First-principles data

## gaseous Ge(OH)3, name: trihydroxogermanium
PBE0-D3(BJ)//ωB97X-D3(BJ) results
remark: not checked against measurements
IE_v: 8.91 eV
adiabatic IE: 7.71 eV
vertical EA: 1.44 eV
adiabatic electron affinity (AEA): 2.37 eV
vertical detachment energy (VDE) of the anion: 3.15 eV

## transition state of the gas-phase ligand exchange RhCp(CO)2 + Al(CH3)3 → Rh(CH3)(CO)2 + Al(CH3)2Cp, S = 0 pathway
ωB97X-D3(BJ) results
imaginary frequency magnitude: 48 cm⁻¹
Rh–Al bond length (additional bond between the reactants): 2.37 Å
Mayer bond order of the extra rhodium–aluminum bond connecting the two reactant fragments: 0.49
net Hirshfeld charge on the first reactant moiety: 0.06 e

## T-phase (P4mm) BaTiO3 (001) layer between two grounded Ag (001) contacts, 16 cation planes thick, ending in TiO2 below and BaO above, fcc Ag strained to fit the film, abrupt single-domain model, polarized toward the top interface, reached by spontaneous reversal from the opposite polarity, at the interface that the polarization points toward
r2SCAN+rVV10 results
remark: not checked against measurements
vertical distance between the outermost film cations and the electrode's surface plane: 3.22 Å
first-layer buckling of the electrode: 0.15 Å
Bader charge per unit area of the electrode half nearer the interface: -1.40 e/nm²
mean Bader charge q_Bader of the film's outermost O: -1.25 e
maximum protrusion of film oxygen beyond the film's outermost cations: -0.14 Å

## gas-phase ion-pair formation e⁻ + RhMe(CO)3 → Rh(CO)3⁺ + CH3⁻ + e⁻
PBE0-D3(BJ)//ωB97X-D3(BJ) results
remark: not checked against measurements
thermochemical threshold at 0 K: 9.90 eV

## W(110) (clean surface), MoCl5 adsorbed on a full inhibitor layer of 2,2,6,6-tetramethyl-3,5-heptanedione (enol) (bound by Hthd → C11H19O2* + ½ H2; 1.3 per nm²), surface cell area 1.48 nm², p = 10 Pa
transition-state theory on rev-vdW-DF2//r2SCAN+rVV10 results
remark: not checked against measurements; with estimated vibrations
log10 of the equilibrium fractional coverage of the molecular (non-dissociated) precursor state at 400 °C, ignoring its reactions: 0.0

## atomic H adsorbed on Co/Si-terminated CoSi(100) precovered with 3.8 CO per nm², 1.56 nm² cell
rev-vdW-DF2 results
net charge of the adsorbed species by Bader analysis: -0.17 e
ΔWF on adsorption: 0.07 eV
highest unscaled harmonic adsorbate frequency ω_max: 1882 cm⁻¹

## amorphous oxide with a metal composition of In:Ga:Zn = 2:3:1, O atom (bonded to 1 In and 2 Ga; 3.42 Å from the defect) at interstitial H (charge +1; as a hydroxyl; nearest metals Ga at 2.4 Å, In at 2.6 Å, In at 2.9 Å, Zn at 3.0 Å and Ga at 3.1 Å)
HSE06 on r2SCAN geometries results
remark: such values missed their lab check; a learned potential made the glass; includes a lasting rearrangement of the glass
¹⁷O quadrupolar coupling constant C_Q: 6.63 MHz

## gas-phase reaction AlH2F → AlF + H2
CCSD(T)//PBE0-D3(BJ) results
remark: not checked against measurements
molar enthalpy of reaction at 298 K: 58.8 kJ mol⁻¹

## m-HfO2(001) with TiN(111) top and bottom electrodes, O atom (bonded to 2 Hf at 1.99 to 2.00 Å and 1 Ti at 2.04 Å; 2.1 Å into the monoclinic HfO2(001) from the electrode's outer plane) in a stack
r²SCAN results
remark: one small model of the interface
topological (Bader) charge of O in the ground state: -1.35 e
core-hole-induced increase in on-site electron occupation for bands within about 1 eV of E_F: -0.01

## amorphous In-Ga-Zn oxide (In:Ga:Zn = 2:1:2), Ga atom (with a share of the trapped electrons; neighbours O at 1.91, 1.96 and 1.99 Å; nearest metal Ga at 2.54 Å; 1.62 Å from the defect) at an O vacancy (charge 0; the missing O was bonded to 1 In and 2 Ga; nearest metals Ga at 1.6 Å, Ga at 1.6 Å, In at 2.7 Å, Ga at 3.2 Å and Zn at 3.3 Å)
HSE06 ΔSCF on r2SCAN geometries results
remark: not checked against measurements; a learned potential made the glass
gallium 2p core-level binding energy minus its mean value in the film without defects: 0.14 eV

## reaction chain-C6* → 2 CCC* on Si-terminated IrSi(011) (axes b < a < c), chain-C6: a chain of bare carbon atoms
r2SCAN+rVV10//rev-vdW-DF2 results
remark: not checked against measurements
ΔE_rxn (species adsorbed separately): 0.53 eV

## elementary step CH3CH2CH2C* + * → CH2CH2CH2C* + H* on Ir(111)
r2SCAN+rVV10//rev-vdW-DF2 results
remark: not checked against measurements
ΔE_rxn (species adsorbed separately): -0.17 eV

## gas-phase dissociative ionization e⁻ + AlH2(vinyl) → AlH(vinyl)⁺ + H + 2 e⁻
CCSD(T)//ωB97X-D3(BJ) results
remark: not checked against measurements
thermochemical threshold at 0 K: 10.29 eV

## Mo(110) (clean surface), bis(ethylbenzene)molybdenum adsorbed on a full inhibitor layer of pyridine (bound by pyridine → C5H4N* + ½ H2; 4.6 per nm²), in-plane cell area 1.54 nm²
transition-state theory on rev-vdW-DF2//r2SCAN+rVV10 results
remark: not checked against measurements; a structure isn't fully relaxed; with estimated vibrations
log10 of the first-order rate constant for molecular desorption in s⁻¹ at 150 °C: 11.8

## reaction TiI4(g) + SiH3N(CH3)2(g) → Ti(N(CH3)2)I3(g) + SiH3I(g) (ligand exchange)
transition-state theory with Eckart tunneling on ωB97M-V//ωB97X-D3(BJ) results
remark: not checked against measurements
log₁₀ of the second-order rate constant (cm³ molecule⁻¹ s⁻¹) in the infinite-pressure limit at 100 °C: -23.7
log₁₀ of the second-order rate constant (cm³ molecule⁻¹ s⁻¹) in the infinite-pressure limit at 200 °C: -22.0
log₁₀ of the second-order rate constant (cm³ molecule⁻¹ s⁻¹) in the infinite-pressure limit at 300 °C: -20.8
log₁₀ of the second-order rate constant (cm³ molecule⁻¹ s⁻¹) in the infinite-pressure limit at 400 °C: -20.0

## tetragonal perovskite barium titanate, yttrium on the titanium site (YTi)
DD-RSH-CAM results
remark: the perfect host is probably unstable at 0 K
Y–O nearest-neighbour bond length for charge 0: 2.18 Å
magnitude of the Y displacement from its lattice site for defect charge 0: 0.09 Å
Y–O nearest-neighbour bond length for charge -1: 2.17 Å
magnitude of the Y displacement from its lattice site for defect charge -1: 0.10 Å

## β-silicon nitride, complex of magnesium on the silicon site and a missing nitrogen atom (MgSi–VN), global-minimum configuration found for each charge state
HSE06 results
remark: not checked against measurements
change in defect formation energy at -1.5% volumetric strain under hydrostatic deformation, charge state +1, Fermi level at the VBM: 242 meV
change in defect formation energy at +1.5% volumetric strain under hydrostatic deformation, charge state +1, Fermi level at the VBM: -272 meV
ΔE_form (-2% biaxial strain, (001) plane, q = +1, E_F at VBM): 415 meV
formation energy at -1% strain under [100] uniaxial stress relative to the unstrained crystal, charge state +1, energetically most favourable orientation, Fermi level at the valence band maximum: 12 meV
formation energy at +1% strain under [100] uniaxial stress relative to the unstrained crystal, charge state +1, energetically most favourable orientation, Fermi level at the valence band maximum: -152 meV

## Ti(CH3)Cl3/C49-TiSi2(021) (Si-terminated, a < c < b)
rev-vdW-DF2 results
remark: this method missed its lab check on binding energies
G_ads (harmonic), 10 Pa, 200 °C: 0.78 eV
G_ads (harmonic), 10 Pa, 300 °C: 1.01 eV
G_ads (harmonic), 10 Pa, 400 °C: 1.25 eV

## amorphous HfO2 with 6.7 OH per nm², reaction [C5H7O2]* + Ru(EtCp)2 → EtCp* + [C5H7O2]Ru(EtCp)* (Ru(EtCp)2 = bis(ethylcyclopentadienyl)ruthenium) at a full inhibitor layer of acetylacetone (enol) (bound by Hacac + OH* → C5H7O2* + H2O; 3.3 per nm²), less one molecule per cell,, 1.19 nm² cell, gas at 10 Pa
transition-state theory on r2SCAN+rVV10 results
remark: not checked against measurements; crowded by its periodic images; from a constrained structure, not a true saddle; one patch of a glass that a learned potential made; the final products' energy is unknown; with estimated vibrations
log10(net TOF / s⁻¹) at 150 °C, without competing reactions: -52.5
log10(net TOF / s⁻¹) at 250 °C, without competing reactions: -42.8
log10(net TOF / s⁻¹) at 350 °C, without competing reactions: -36.3

## distorted cubic TaN(100) without adsorbates, F atom (bonded to Mo, and to Ta of the surface; one of 4 alike) of intact adsorbed MoF6, θ = 0.65 nm⁻²
PBEsol ΔSCF on r2SCAN+rVV10 geometries results
remark: not checked against measurements; the thin slab distorts; the surface is metastable, as it has a lower form; the slab is probably too thin, so it may be 0.4 eV off; at best metastable, as a reacted form is lower
F 1s binding energy shift relative to F bonded to Mo in gas-phase MoF6 (work function of the adsorbate-free surface added): -4.72 eV

## Sb in place of one Ni atom 0.3 Å below the Ni/Si-terminated NiSi(111) surface, axes b < a < c, Sb relaxes off the site
RPBE on rescaled rev-vdW-DF2 geometries results
remark: the same calculation in rev-vdW-DF2 missed its lab check on pure metals; reference state: metastable, as a structure with a displaced host atom lies over 1 eV lower
energy change on moving the impurity to this site from an equivalent site 4.0 Å below the surface: -3.66 eV

## alpha-Al2O3 [R-3c], N on O's site, charge -1, atom: Al with 1 N at 1.82 Å and 5 O at 1.88 to 2.03 Å, 1.8 Å from the defect
PBEsol ΔSCF on r2SCAN geometries results
remark: such values missed their lab check, which had only other elements
binding-energy shift of the Al 2p photoemission peak from its position in the defect-free material: -1.12 eV

## dissociative electron capture by gaseous WHF2 to give WF2⁻ and atomic hydrogen
r2SCAN-D4//ωB97X-D3(BJ) results
remark: not checked against measurements; a ground state's spin is unsure
thermochemical threshold at 0 K: 1.86 eV

## the gas-phase dissociative ionization e⁻ + GeCl3(NEt2) → GeCl2(NEt2) + Cl⁺ + 2 e⁻
B2GP-PLYP-D3(BJ)//ωB97X-D3(BJ) results
remark: not checked against measurements
thermochemical threshold at 0 K: 16.63 eV